First-principles data

At the optB88-vdW//r2SCAN+rVV10 level, H2 adsorbed on a full inhibitor layer of 2,2,6,6-tetramethyl-3,5-heptanedione (enol) (bound by Hthd → C11H19O2* + ½ H2; 1.9 per nm²) on bare Ru(0001) surface (slab cell with a surface area of 1.57 nm²) (remark: r2SCAN+rVV10 missed its lab check on layers' densities and losses) shows a non-dissociative adsorption energy (negative if bound) of -0.41 eV. According to rev-vdW-DF2//r2SCAN+rVV10, tricarbonyl(cycloheptatriene)molybdenum adsorbed on a full inhibitor layer of aniline (bound by aniline → C6H6N* + ½ H2; 4.5 per nm²), less one molecule per cell, on clean (100)-oriented TiN surface (slab cell with a surface area of 1.78 nm²) (remark: not checked against measurements; its electronic state is in doubt) has a non-dissociative adsorption energy (negative if bound) of -0.71 eV. At the optB88-vdW//r2SCAN+rVV10 level, HfCl4 adsorbed on a full inhibitor layer of aniline (bound by aniline + OH* → C6H6N* + H2O; 4.6 per nm²), less one molecule per cell, on hydroxylated monoclinic HfO2(-111), with 2.3 terminal OH and 2.3 bridging OH per nm² (1.31 nm² cell) (remark: not checked against measurements) shows a non-dissociative adsorption energy (negative if bound) of -0.75 eV. According to r2SCAN+rVV10, tricarbonyl(cycloheptatriene)molybdenum adsorbed on a full inhibitor layer of butanal (bound by butanal → C4H7O* + ½ H2; 4.0 per nm²), less one molecule per cell, on bare W(110) surface (slab cell with a surface area of 1.48 nm²) (remark: not checked against measurements; the adsorbed molecule has taken so much charge that it has all but reacted; the inhibitors move aside, over an unknown barrier) has a non-dissociative adsorption energy (negative if bound) of -3.20 eV.